Q: What does DFT (PBEsol) give for neutral H at an interstitial site in tetragonal NbTaK₂O₆ (P4/mmm) (cell size N_atoms = 30) (remark: doubtful: the moment doesn't fit the electron count, so bands are partly filled on this k-mesh)?
A: The net spin magnetisation per cell is 0.541 Bohr magnetons and the maximum site-projected spin moment is 0.316 Bohr magnetons.

Task: estimate the r2SCAN meta-GGA result for a neutral Zr monovacancy (site 2 of 2) in tetragonal ordered Hf₀.₂₅Zr₀.₇₅O₂ (I4̄2m) (cell size N_atoms = 24).
Answer: net spin magnetisation per cell 4 Bohr magnetons and maximum site-projected spin moment 0.651 Bohr magnetons

Task: estimate the DFT (PBEsol) result for a neutral Cl monovacancy in cubic antiperovskite Na₃OCl (cell size N_atoms = 40) (remark: doubtful: the moment doesn't fit the electron count, so bands are partly filled on this k-mesh).
Answer: net spin magnetisation per cell 0.750 Bohr magnetons and maximum site-projected spin moment 0.010 Bohr magnetons

Q: What does DFT (PBE) give for a F-for-O substitution (site 2 of 2) in rhombohedral Co₄CaO₈ (R3̄m) (substituted fraction x = 1/16)?
A: The net spin magnetisation per cell is 2.994 Bohr magnetons and the maximum site-projected spin moment is 0.406 Bohr magnetons.

Task: estimate the r2SCAN+rVV10 result for a Na-for-Sr substitution in orthorhombic perovskite ZrSrO₃ (Pnma) (x_Na = 25%).
Answer: net spin magnetisation per cell 1 Bohr magnetons and maximum site-projected spin moment 0.133 Bohr magnetons

Q: What does r2SCAN+D3(BJ)-ATM give for Sb substituting for W (site 2 of 2) in W2Mo2S7Se (Cm) (1 in 4) (remark: doubtful)?
A: The net spin magnetisation per cell is 0.125 Bohr magnetons and the maximum site-projected spin moment is 0.030 Bohr magnetons.

Task: estimate the r2SCAN meta-GGA result for a N-for-O substitution (site 6 of 6) in monoclinic Nb₂TaK₃O₉ (Cm) (x_N = 5.56%).
Answer: net spin magnetisation per cell 1.002 Bohr magnetons and maximum site-projected spin moment 0.542 Bohr magnetons

Q: What does HSE03 give for substitutional N in a sheet of C (substituted fraction x = 1/32) (remark: doubtful)?
A: The net spin magnetisation per cell is 0.500 Bohr magnetons and the maximum site-projected spin moment is 0.045 Bohr magnetons.

Q: What does revPBE give for a Ru-for-Fe substitution in filled skutterudite Fe₄SrSb₁₂ (x_Ru = 12.5%)?
A: The net spin magnetisation per cell is 3.898 Bohr magnetons and the maximum site-projected spin moment is 0.820 Bohr magnetons.

Task: estimate the rVV10 result for As substituting for Se (next to 3 Mo) in WMoSe4 (P-6m2) (1 in 16) (remark: doubtful).
Answer: net spin magnetisation per cell 0.218 Bohr magnetons and maximum site-projected spin moment 0.031 Bohr magnetons

Task: estimate the HSE06 hybrid DFT result for a neutral Si interstitial in Ge2Si5 (Imm2) (28-atom cell) (remark: doubtful).
Answer: net spin magnetisation per cell 0.499 Bohr magnetons and maximum site-projected spin moment 0.067 Bohr magnetons

Q: What does PW91 give for an I-for-Se substitution in antifluorite Li₂Se (Fm3̄m) (substituted fraction x = 1/16) (remark: doubtful)?
A: The net spin magnetisation per cell is 0.149 Bohr magnetons and the maximum site-projected spin moment is 0.001 Bohr magnetons.

Task: estimate the DFT (PBE) result for a Hg-for-Tl substitution in tetragonal InTlTe₂ (substituted fraction x = 1/8) (remark: doubtful).
Answer: net spin magnetisation per cell 0.493 Bohr magnetons and maximum site-projected spin moment 0.071 Bohr magnetons

Q: What does SCAN give for a vanadium-for-Ti substitution in monoclinic TiSrO₃ (Cm) (+0.75% equibiaxial strain parallel to (112̄0), V doping level 16.7%)?
A: The net spin magnetisation per cell is 1 Bohr magnetons and the maximum site-projected spin moment is 0.911 Bohr magnetons.

Q: What does revTPSS give for a neutral Si monovacancy (4-fold site) in rhombohedral OsSi (R3) (32-atom supercell at +1% (111) epitaxial strain) (remark: doubtful)?
A: The net spin magnetisation per cell is 0.443 Bohr magnetons and the maximum site-projected spin moment is 0.115 Bohr magnetons.

Task: estimate the BLYP result for an Al-for-Si substitution in cubic CoMoSi (F4̄3m) (x_Al = 25%).
Answer: net spin magnetisation per cell 1.359 Bohr magnetons and maximum site-projected spin moment 0.256 Bohr magnetons

Task: estimate the PBEsol+U result for a Ti-for-Ta substitution (site 3 of 3) in monoclinic Ta₃SbO₁₀ (Pm) (substituted fraction x = 1/6).
Answer: net spin magnetisation per cell 1 Bohr magnetons and maximum site-projected spin moment 0.231 Bohr magnetons

Q: What does DFT (PBEsol) give for a neutral Si monovacancy (site 2 of 2) in triclinic SnHfGe₂Si₂N₈ (P1) (cell size N_atoms = 28)?
A: The net spin magnetisation per cell is 4.002 Bohr magnetons and the maximum site-projected spin moment is 0.497 Bohr magnetons.

Q: What does DFT (PBEsol) give for a neutral Zn monovacancy (site 1 of 3) in trigonal ordered Mg₀.₅Zn₀.₅O (P3m1) (cell size N_atoms = 48) (remark: doubtful: the moment doesn't fit the electron count, so bands are partly filled on this k-mesh)?
A: The net spin magnetisation per cell is 1.773 Bohr magnetons and the maximum site-projected spin moment is 0.174 Bohr magnetons.

Q: What does DFT (PBEsol) give for a neutral Ge monovacancy in tetragonal GeO₂ (cell size N_atoms = 24) (remark: doubtful: the moment doesn't fit the electron count, so bands are partly filled on this k-mesh)?
A: The net spin magnetisation per cell is 3.796 Bohr magnetons and the maximum site-projected spin moment is 0.573 Bohr magnetons.

Task: estimate the PBE+D3(BJ) result for a neutral Te monovacancy in monoclinic Ba₂OTe (C2/m) (+0.75% biaxial epitaxial strain on (112̄0) (ordered-phase indexing), 36-atom simulation cell).
Answer: net spin magnetisation per cell 0.008 Bohr magnetons and maximum site-projected spin moment 0.001 Bohr magnetons

Task: estimate the DFT (PBEsol) result for a Cd-for-Al substitution in tetragonal AlGa₂ScN₄ (P4̄2m) (substituted fraction x = 1/4).
Answer: net spin magnetisation per cell 1 Bohr magnetons and maximum site-projected spin moment 0.114 Bohr magnetons

Task: estimate the PBE+D4 result for a Cu-for-Ag substitution (9-fold site) in rhombohedral Ag₅O₆I (R3̄c) (substituted fraction x = 1/10) (remark: doubtful).
Answer: net spin magnetisation per cell 0.128 Bohr magnetons and maximum site-projected spin moment 0.092 Bohr magnetons

Q: What does DFT (PBE) give for a neutral Hf vacancy in KLiHfN2 (Pmm2) (30-atom cell)?
A: The net spin magnetisation per cell is 3.998 Bohr magnetons and the maximum site-projected spin moment is 0.391 Bohr magnetons.